DFT results

Formula & Symmetry & System & expt. & Theory & Remark & Optical dielectric constant \\
\hline
trigonal N6H24Sb4S3O12F12 & P3 & - & - & PBE0 & it relaxed far from the starting structure & 2.35 \\
rock-salt RbI & Fm-3m & - & electronic permittivity = 2.59 & revPBE+D3 & - & 2.72 \\
chlorargyrite (silver chloride) & - & - & electronic permittivity = 3.97 & DFT-LDA & - & 5.86 \\
CaV2O6 & C2/m & on the r2SCAN structure & - & r2SCAN with independent particles and HSE06's gap & - & 3.96 \\
orthorhombic barium disilicate & - & - & - & revPBE+D3 & - & 2.76 \\
thortveitite-type manganese pyrophosphate & - & at the r2SCAN+D4 geometry & - & hybrid DFT (HSE06) & on the structure from r²SCAN+D4 & 2.92 \\
B1 calcium selenide & - & at the r2SCAN+D4 geometry & electronic permittivity = 5.04 (rock-salt) & DFT (r2SCAN) & - & 5.10 \\
B2 thallium bromide & - & at the r2SCAN+rVV10 geometry & electronic permittivity = 5.4 (from n squared) & hybrid DFT (HSE06) & on the structure from r²SCAN+rVV10 & 5.53 \\